First-principles data

According to mTASK, BaCaRu2O8 (space group P-1, No. 2) has a maximum site-projected spin moment of 1.175 μB.
At the WC level, LaY5Sb4As2 (space group P1) (remark: doubtful: it includes the strain energy of another functional's geometry) shows a formation energy from the elements of -1.3 eV/atom.
At the HSE06 level, the (311) face of purple plague (AuAl2) (9.1 Å film) shows a density of states within about 0.2 eV of the Fermi energy of 0.397 states/eV per atom.
At the r2SCAN level, a neutral tantalum antisite on the iridium site (TaIr) (site 1 of 2) in TaWIr6 (space group P4/mmm, No. 123) (32-atom cell) shows a density of states within about 0.4 eV of the Fermi energy of 0.430 states/eV per atom.
According to HSE06, a neutral vacant niobium site (VNb) (next to 6 Nb, 5 Si and 4 Ti) in Ti5Nb5Si6 (space group Cm, No. 8) (48-atom cell) has a density of states within about 0.4 eV of the Fermi energy of 0.522 states/eV per atom.
According to r2SCAN, the (11-20) face of SrCu2Se2 (space group P-3m1, No. 164) (8.2 Å film) has an electron affinity χ of 2.5 eV.
At the LDA level, Pd substituting for Si (6-fold site) in γ-Si3N4 (space group Fd-3m) (16.7% Pd) shows a calculated maximum gap around the Fermi energy of 1.458 eV and a calculated energy of the lowest unoccupied state relative to the highest occupied state of 1.458 eV. Measurements on undoped Si3N4 (γ, spinel, Fd-3m) find a band gap of 5.05 eV (direct).
According to BEEF-vdW, Cr substituting for Mg in geikielite (MgTiO3) (space group R-3) (1 in 14) has a total magnetization of the cell of 4 μB and a maximum site-projected spin moment of 3.049 μB.
At the MACE-MPA-0 (machine-learned potential) level, a neutral Rh-on-Co antisite in RhCoAl2 (space group Fm-3m) (32-atom cell, from the pure elements) shows a ΔEf of -1.1 eV.
At the HSE12 level, MgIn2Se4 (space group I-42m, No. 121) shows a calculated band-gap energy of 2.3 eV.
At the LDA level, SiGe (space group P4122) shows a volume of 21 Å³ per atom.
According to PBEsol, the (10-10) surface of Ca3NiIn3Ge2 (space group P-62m) (6.3 Å film) has a density of states within about 0.2 eV of the Fermi energy of 0.911 states/eV per atom.
According to BEEF-vdW, the (001) surface of Ca2RhF8 (space group C2/m) (12.7 Å film) has a work function of 6.4 eV.
At the r2SCAN+rVV10 level, copper-site manganese (MnCu) in Sr2Cu2SSeF2 (space group P4mm, No. 99) (1 in 8) shows a substitution energy E_sub of 0.5 eV.
According to HSE06+D3, a free-standing 2D crystal of TiSn3S2Se6 (space group Cm, No. 8) (2 layers) (remark: doubtful) has an electron affinity χ of 5.7 eV.
According to HSE06, Ca3Y3P3Te2S (space group Cm, No. 8) has a θD from the mean sound velocity of 354.6 K.
According to HSE06, InLaSe3 (space group P21/m, No. 11) has a volume of 30 Å³ per atom.
At the r2SCAN level, the (111) face of Sc6Ga2N (space group Fm-3m, No. 225) (5.0 Å film) shows a density of states within about 0.2 eV of the Fermi energy of 1.237 states/eV per atom.
According to LDA, tellurium-site tin (SnTe) in HgTe (space group F-43m, No. 216) (1 in 16) has a calculated energy of the lowest unoccupied state relative to the highest occupied state of 0.000 eV.
At the MS-PBEl level, a neutral vacant silver site (VAg) in Ca5Ag (space group C2/m, No. 12) (36-atom cell) shows a density of states within about 0.4 eV of the Fermi energy of 1.031 states/eV per atom.
According to PBEsol, La5RuSn2 (space group Pbam, No. 55) (remark: without LO-TO splitting) has a top zone-centre optical mode of 137 cm⁻¹.
At the HSE06 level, germanium-site gallium (GaGe) in ZrGe (space group Pnma, No. 62) (1 in 16) shows a density of states within about 0.4 eV of the Fermi energy of 0.270 states/eV per atom.
At the LDA level, the (110) face of TiWMoAl (space group F-43m, No. 216) (8.8 Å film) (remark: doubtful: it includes the strain energy of another functional's geometry) shows a γ_surf of 2.4 J/m^2.
According to PBEsol, Sb substituting for P in Cu2PS4 (space group I-42m) (1 in 8) has a density of states within about 0.4 eV of the Fermi energy of 0.646 states/eV per atom.
At the MACE-MPA-0 (machine-learned potential) level, HgTl2SnI4 (space group C2/m, No. 12) shows a formation energy from the elements of -0.7 eV/atom.
According to SG4, HfTi3Ta4Si4 (space group Amm2, No. 38) has a volume of 17 Å³ per atom.
At the HISS+SOC level, niobium-site indium (InNb) in a sheet of NbOBr2 (1 in 8) shows a calculated maximum gap around the Fermi energy of 1.466 eV and a calculated energy of the lowest unoccupied state relative to the highest occupied state of 1.466 eV.
At the LDA level, AlS (space group Fm-3m, No. 225) shows a volume of 16 Å³ per atom.
According to HSE06, indium-site aluminum (AlIn) in Mg6In2N (space group P4/mmm, No. 123) (1 in 8) (remark: doubtful: it includes the strain energy of another functional's geometry) has a substitution energy E_sub of 0.4 eV.
At the LDA level, Y3AsS2 (space group Immm, No. 71) shows a density of states within about 0.4 eV of the Fermi energy of 0.380 states/eV per atom.
According to EAM (force field), NiAgCu4Al2 (space group R3m) has a wavenumber of the lowest-lying optical phonon at the Brillouin zone centre (negative if imaginary) of 65.06 cm⁻¹.
At the PBEsol+D3(BJ) level, the (100) face of SrCa2Zn2 (space group Cmmm, No. 65) (8.8 Å film) shows a work function of 2.8 eV.